Computed values

formula  space group  system  functional  remark  result
ScPb2TaO6  Amm2  -  DFT-PBEsol  doubtful  electron effective mass m* 0.87 m0
CeLaTe6  -  sheet, biaxial strain ε_∥ = +1%  DFT-PBEsol  -  largest local magnetic moment (spin contribution) 0.555 Bohr magnetons; strain-induced change in total energy 2.751 meV atom⁻¹; mean in-plane 2D stress (positive = tensile) 1.928 N/m
BaAl2TiO6  P4/mmm  at the lattice parameters of SrAl2TiO6  DFT-PBEsol  -  harmonic average of the effective mass of holes over crystal directions 1.612 m0
AlInO3  R3c  at 10 GPa  DFT-PBE  -  volume strain ε_V -5.408 %
GaSb-I  -  (110)-plane biaxial strain: +1.5%  DFT-PBEsol  -  V/N 30.0 Å³/atom
cubic SrCl2  -  (001)-plane biaxial strain: -2%  DFT-PBEsol  without LO-TO splitting  highest phonon wavenumber at q = 0 (without LO–TO splitting) 196 1/cm
AlBNAs  P-6m2  +2% uniaxial strain along [11-20]  PET-OMat-S+D3(BJ) (machine-learned potential)  -  strain-induced change in total energy 5.939 meV atom⁻¹; uniaxial tensile stress (negative in compression) 6.343 GPa
KTlI2  P-3m1  -  DFT-PBE  -  electron effective mass m* 0.38 m0